DFT results

According to DFT-r2SCAN, LaMn2Al2C [No. 123] has a highest spin moment in any atom-centred sphere of 2.76 μ_B and an energy change from the most favourable altermagnetic order to the most favourable competing order of -152 meV per magnetic atom.
According to DFT-r2SCAN, La2Ni5B4 [No. 12] has a reflectivity for light of wavelength 450 nm of 47 %, a reflectivity for light of wavelength 550 nm of 48 %, a reflectivity for light of wavelength 633 nm of 51 % and a reflectivity for light of wavelength 650 nm of 52 %.